DFT results

Cu (Fm-3m), randomly placed I atoms on Cu sites, 2.9 per 100 lattice sites by r2SCAN on PBEsol geometries → estimated relative weight of Cu states in the Fermi-level PDOS 98 %, estimated relative weight of I states in the Fermi-level PDOS 2 %
CoSi (P213), randomly placed interstitial C atoms, 12.0 per 100 lattice sites, begun with parallel moments by PBEsol (remark: the interstitials may not be on their most stable site; the lattice partly rebuilt itself on relaxing; a cell changed shape, which a film might not allow; not fully relaxed) → estimated relative weight of Co states in the Fermi-level PDOS 89 %, estimated relative weight of Si states in the Fermi-level PDOS 7 %, estimated relative weight of C states in the Fermi-level PDOS 4 %
Ru (P6₃/mmc), molybdenum atoms randomly occupying ruthenium lattice sites, concentration of 6.2 per 100 host sites by r2SCAN on PBEsol geometries → estimated relative weight of Ru states in the Fermi-level PDOS 95 %, estimated relative weight of Mo states in the Fermi-level PDOS 5 %
Al3Sc (Pm-3m), randomly placed Cu atoms on Al sites, 12.0 per 100 lattice sites, or 16% of the Al sites by r2SCAN on PBEsol geometries → estimated relative weight of Sc states in the Fermi-level PDOS 63 %, estimated relative weight of Al states in the Fermi-level PDOS 21 %, estimated relative weight of Cu states in the Fermi-level PDOS 16 %
Mo (Im-3m), randomly placed Cr atoms on Mo sites, 6.0 per 100 lattice sites, begun with parallel moments by PBEsol → estimated relative weight of Mo states in the Fermi-level PDOS 89 %, estimated relative weight of Cr states in the Fermi-level PDOS 11 %
ZrN (Fm-3m), randomly placed Cu atoms on Zr sites, 12.0 per 100 lattice sites, or 24% of the Zr sites by r2SCAN on PBEsol geometries (remark: the lattice partly rebuilt itself on relaxing; not fully relaxed) → estimated relative weight of Zr states in the Fermi-level PDOS 71 %, estimated relative weight of N states in the Fermi-level PDOS 19 %, estimated relative weight of Cu states in the Fermi-level PDOS 10 %